Simulation summary

Compound, Symmetry, Case, Functional, Remark, Result
As1 S3 Sb1, -, free-standing 2D crystal, PBEsol, -, mean distance to the closest neighbouring atom 2.594 Å; out-of-plane distance between the outermost atoms 6.282 Å; unit-cell edge length a 3.720 Å; average distance from the As site to its 6 nearest neighbors 2.601 Å
Co1 Ni3 Si8, "P4/mmm, #123", "+2.25% shear, axes [110] and [001]", LDA, -, mean distance to the closest neighbouring atom 2.285 Å; minimum distance from Si to its nearest neighbors 2.282 Å; distance from Si to its farthest first-shell neighbor 2.701 Å
Ir1 Mo1 O5, "Amm2, #38", "ε_biax = +4.5% in the (001) plane, all other strains zero", PBE, -, mean distance to the closest neighbouring atom 1.941 Å; minimum distance from O to its nearest neighbors 1.790 Å; distance from O to its farthest first-shell neighbor 2.099 Å
C2 Ga1 V1, "P3m1, #156", "ε = -2.25% along [0001], all other strain components zero", PBE, -, mean distance to the closest neighbouring atom 1.908 Å; minimum distance from C to its nearest neighbors 1.821 Å; distance from C to its farthest first-shell neighbor 2.109 Å
Bi2 Fe1 O6 Sc1, "R3, #146", "ε = +1.5% along [0001], all other strain components zero", PBEsol, not the ground state, mean distance to the closest neighbouring atom 2.054 Å; minimum distance from Fe to its nearest neighbors 1.952 Å; distance from Fe to its farthest first-shell neighbor 2.163 Å
Nb1 Sc1 Si2, "Pmc21, #26", "ε_biax = -1.5% in the (001) plane, all other strains zero", PBE, -, mean distance to the closest neighbouring atom 2.518 Å; minimum distance from Si to its nearest neighbors 2.399 Å; distance from Si to its farthest first-shell neighbor 2.829 Å
Nb1 O4 W1, "Cmmm, #65", "ε_biax = +3.6% in the (001) plane, all other strains zero", PBEsol, -, mean distance to the closest neighbouring atom 2.049 Å; minimum distance from W to its nearest neighbors 2.019 Å; distance from W to its farthest first-shell neighbor 2.062 Å
CuAl2 (copper dialuminide), "I4/mmm, #139", in the unit cell of RuAl2, r²SCAN, -, mean distance to the closest neighbouring atom 2.580 Å; average distance from the Cu site to its 14 nearest neighbors 2.778 Å
Ga1 In1 O6 Sc2, "P-3m1, #164", "ε_biax = +2% in the (0001) plane, all other strains zero", PBEsol, -, mean distance to the closest neighbouring atom 2.088 Å; minimum distance from Ga to its nearest neighbors 2.175 Å; distance from Ga to its farthest first-shell neighbor 2.175 Å
Bi1 In1 Sb4 Se6 Te3, -, "free-standing 2D crystal, in-plane εxx = εyy = +2.4%", PBEsol, -, mean distance to the closest neighbouring atom 2.837 Å; out-of-plane distance between the outermost atoms 6.985 Å; minimum distance from In to its nearest neighbors 2.718 Å; distance from In to its farthest first-shell neighbor 2.718 Å
S4 Ta1 Zr1, "P-6m2, #187", in the unit cell of TaMoS4, PBE+D3(BJ), -, mean distance to the closest neighbouring atom 2.472 Å; average distance from the Zr site to its 6 nearest neighbors 2.494 Å
O6 Re1 W1, "P4/mmm, #123", in the unit cell of WMoO6, PBE, -, mean distance to the closest neighbouring atom 1.906 Å; average distance from the Re site to its 6 nearest neighbors 1.906 Å
Al2 Cu1 Ni1, "P4/mmm, #123", "ε_biax = +1% in the (100) plane, all other strains zero", PBEsol, -, mean distance to the closest neighbouring atom 2.512 Å; minimum distance from Cu to its nearest neighbors 2.574 Å; distance from Cu to its farthest first-shell neighbor 2.973 Å
FePd (iron palladium), "P63/mmc, #194", "+1.8% shear, axes [1-100] and [0001]", PBEsol, -, mean distance to the closest neighbouring atom 2.621 Å; minimum distance from Pd to its nearest neighbors 2.618 Å; distance from Pd to its farthest first-shell neighbor 2.669 Å
ordered SnSe0.5Te0.5, "R-3m, #166", in the unit cell of Ge2SeTe, PBE, -, mean distance to the closest neighbouring atom 2.885 Å; average distance from the Sn site to its 6 nearest neighbors 2.921 Å
TlGaTe2 (thallium gallium telluride), -, "free-standing 2D crystal, in-plane uniaxial ε = +0.75%, ⊥ shortest lattice translation", PBEsol, -, mean distance to the closest neighbouring atom 2.695 Å; out-of-plane distance between the outermost atoms 5.318 Å; minimum distance from Te to its nearest neighbors 2.710 Å; distance from Te to its farthest first-shell neighbor 2.854 Å; in-plane strain perpendicular to the loading direction -0.174 %